crystal	space group	system	functional	remark	result
amorphous indium zinc oxide with an atomic In:Zn ratio of 5:1	-	O atom (neighbours In at 2.11 Å (which has 5 O), In at 2.12 Å (6 O), In at 2.13 Å (4 O); 2.41 Å from the defect) at an O vacancy (charge +2; the missing O was bonded to 4 In; nearest metals In at 2.4 Å, In at 2.4 Å, In at 2.6 Å, In at 2.7 Å and In at 3.6 Å)	r2SCAN	not checked against measurements; a learned potential made the glass; without the cell's charged background, about 0.2 eV higher per unit of positive charge; with the core hole its sign may differ	ΔEB(O 1s, initial state) with respect to the pristine-film O average 0.30 eV; defect-induced initial-state shift in the O 1s binding energy of the same atom 0.67 eV
hydroxylated hexagonal La2O3(0001), with 10.0 OH per nm²	-	band of the bend of OH bonded to three La (mixed with the antisymmetric La-O stretch of OH bonded to three La; the 6th highest in wavenumber of 6 such; 6 modes per cell), 1.2 nm² cell	PBEsol	not checked against measurements; one of several forms of this termination; rough, from few k-points	in-plane infrared intensity Ix + Iy per cell 670 km/mol
GaSb	F-43m	Zn interstitial at the Ga-core 90° Shockley partial dislocation, Burgers vector 1/6⟨112⟩, line along ⟨110⟩, glide plane (111), core structure: glide set, with the double-period reconstruction, one defect per 17.3 Å of line	r2SCAN	this method missed its lab check in Si	defect–dislocation binding energy for q = 0, positive for attraction 0.72 eV
in-plane diffusion of S in the Σ3 (112)/[1-10] symmetric tilt GB of BCC Mo	-	-	PBEsol	the same calculation in r2SCAN missed its lab check	solute segregation energy from the preferred site in bulk molybdenum (negative for binding) -0.53 eV
reactant complex of the gas-phase protolysis Rh(EtCp)(CO)2 + HCOOH → Rh(HCOO)(CO)2 + EtCpH	-	singlet; EtCpH: 1-ethylcyclopentadiene	ωB97X-D3(BJ)	-	H-C bond distance (bond that forms during the reaction) 2.82 Å; H-C Mayer bond order (bond formed by the reaction) 0.00
clean RuAl(110)	-	C atom (bonded to H and 2 C, and to Ru of the surface; one of 3 alike) of intact adsorbed CoCp2, θ = 1.00 nm⁻²	r²SCAN ΔSCF on r²SCAN+rVV10 geometries	its lab check passed, but had no case like this; partly dissociated, with a bond stretched by over 18%; may be in another magnetic state; at best metastable, as a reacted form is lower	C 1s binding energy (referenced to the Fermi level, calibrated to one measured line) 283.91 eV
N_O near the a-HfO2/a-In3GaZn2O8 interface	-	d = 6.4 Å from interface 1 into a-In3GaZn2O8, first shell 1 Ga / 2 In / 1 Zn	TASK	one site in one model; includes a wider rearrangement of the stack; not converged with the cell's size; its depth differs with its charge; the same calculation in HSE06 missed its lab check	effective U for charge state +4 -0.22 eV; effective U for charge state +3 0.51 eV
a Ga vacancy with added 2 H near the interface of amorphous Al2O3 on amorphous InGaZnO4	-	2.2 Å into the amorphous InGaZnO4 from interface 1	HISS	one site in one model; includes a wider rearrangement of the stack; the passivant doesn't stay bonded at the defect; an unsure charge correction; not checked against measurements	−ΔE for the capture of 2 free H atoms, EF at the VBM of a-InGaZnO4 12.65 eV
GaN	-	Al_Ga-Cd_Ga, charge 0, spin 1/2, about Cs symmetry, nucleus: Al with 4 N at 1.85 to 1.91 Å, part of the defect, 3.38 Å from the atom with the most spin	DD-PBE0 on HSE06 geometries	the isotropic part lacks core polarization	isotropic ²⁷Al HFCC -2.34 MHz; b(²⁷Al) = (A∥ − A_iso)/2 -0.31 MHz
α-cristobalite SiO2(101) surface with 4.9 single silanol groups per nm²	-	band of the O-H stretch of weakly hydrogen-bonded OH bonded to Si (the lower in wavenumber of 2 such; 2 modes per cell) at the reacting site after the step O-H* + RuCpEt(CO)2 → O-Ru(C5H5)(CO)2* + C2H6, lateral cell size 1.6 nm²	PBEsol	not checked against measurements; the product may have lower forms	IR intensity per cell with the field normal to the surface 19 km/mol
rearranged form of amorphous InGaZnO4 with OH, then modified (OH replaced by Cl: 3.4 per nm²)	-	recoil ejection of InCl from the surface, kick along the outward normal to the group InCl as a whole, which has 4 In-O bonds to the surface and whose In lies 1.89 Å below the highest atom, 1.16 nm² cell at 0 K	PBEsol on r²SCAN geometries	not checked against measurements; a learned potential made the glass	E_removal (neutral InCl to infinite separation, unrelaxed) 7.69 eV
diffusion of the interstitial H in bulk RhAl	-	-	RPBE	the same calculation in r2SCAN missed its lab check	migration energy (Em) 0.34 eV
near-interface O vacancy in SiO2/Si(110)	-	5.0 Å into the amorphous SiO2 from interface 1, total charge 0, reaction: Si-Si + a free H atom → Si• + H-Si, or a bridge of H	r²SCAN+rVV10	one path at one site in one model; not checked against measurements	reactant-state energy relative to the neutral site and a H atom in vacuum -0.11 eV; transition-state energy relative to the neutral site plus a free H atom 0.84 eV; FS energy w.r.t. neutral site + H atom at infinite separation -1.57 eV
S at a subsurface interstitial site of Si-terminated ZrSi2(021)	-	axis convention c < a < b, Γ_S = 1.6 nm⁻², preferred site 0–2.58 Å deep	rev-vdW-DF2	metastable, as a structure with a displaced host atom lies over 1 eV lower	height h of S above the top atoms of the bare surface -2.58 Å; shortest S–Si distance 2.10 Å; shortest S–Zr distance 2.37 Å; net charge on sulfur (Bader partitioning) -1.42 e
Ir	Fm-3m	cobalt as a solute on the (111) face, (332) vicinal, no reconstruction, step B (close-packed, triangular microfacet), 12.5 Å terraces, Co_ad on the terrace (fcc hollow), 1 Co/8.1 Å of step	PBEsol	-	perpendicular distance d⊥ above the bulk-terminated terrace 1.69 Å; shortest cobalt-iridium distance 2.36 Å
P substituting for Sc at the coincidence interface of Al3Sc(111) with Ta-terminated WC-type TaN(0001)	-	one solute atom per 0.87 nm², matched at 1:4 surface cells, rotated by 0°, TaN strained by -1.6% and -1.6%	RPBE	the same calculation in r2SCAN missed its lab check; an idealized interface, with no sites tried inside the TaN; the conductor would break within itself first	solute-induced change in the work of separation per solute atom in the Rice-Wang model, solute on the TaN side after fracture (negative = embrittling) -1.39 eV